Simulation summary

HSE06 hybrid DFT gives Cr on Al's site in alpha-Al2O3 in R-3c (charge -2, spin 5/2, about C3 symmetry, nucleus: Al with 6 O at 1.83 to 1.99 Å, 3.24 Å from the atom with the most spin, mean of 3 alike) (remark: the isotropic part lacks core polarization) an isotropic ²⁷Al hyperfine coupling a of 2.16 MHz and an axial ²⁷Al hyperfine coupling b (A∥ = a + 2b) of 0.59 MHz.
r2SCAN on HSE06 geometries predicts that S on N's site next to Si on Al's site in wurtzite AlN in P63mc (charge +1, spin 1/2, about Cs symmetry, nucleus: Al with 4 N at 1.89 to 1.93 Å, 3.28 Å from the atom with the most spin) (remark: the isotropic part lacks core polarization) has an isotropic ²⁷Al hyperfine coupling a of 57.0 MHz and an axial ²⁷Al hyperfine coupling b (A∥ = a + 2b) of 2.62 MHz.